First-principles data

At the r2SCAN on HSE06 geometries level, an O vacancy in α-Al2O3 (R-3c, rhombohedral) (charge -1, spin 1/2, about C1 symmetry, nucleus: Al with 3 O at 1.92 to 2.03 Å, 2.68 Å from the atom with the most spin) (remark: this charge is never the stable one) shows a ²⁷Al quadrupolar coupling constant of 11.4 MHz and a local spin population from Voronoi analysis of 0.222 electrons. According to PBEsol on HSE06 geometries, a vacancy–B defect pair (V_Al–B_Al) in w-AlN (charge -2, spin 1/2, about C1 symmetry, nucleus: Al with 4 N at 1.87 to 1.95 Å, 1.95 Å from the atom with the most spin) has a ²⁷Al quadrupolar coupling constant of 5.33 MHz and a local spin population from Voronoi analysis of 0.004 electrons.